Simulation summary

| formula | case | functional | remark | net areal density of Mo atoms added per cycle at 200 °C [atoms/nm²] | net areal density of Mo atoms added per cycle at 300 °C [atoms/nm²] |
|---|---|---|---|---|---|
| thermal Mo ALD (Mo(N(CH₃)₂)4 + CH₃CH(CH₃)OH) on Mo(110) | doses: 10 Pa for 2 s then 100 Pa for 10 s, with 5 s purges | a mean-field microkinetic model on rev-vdW-DF2 (worse than guessing on published processes) | this model missed its lab check; the model has no sink for the precursor's carbon, so any that stays limits growth; saturation is unsure, as dense layers rebuild the surface; no growth of Mo, with solid C favoured; that may be false, as this functional puts deposition too far uphill | 0.00 | 0.00 |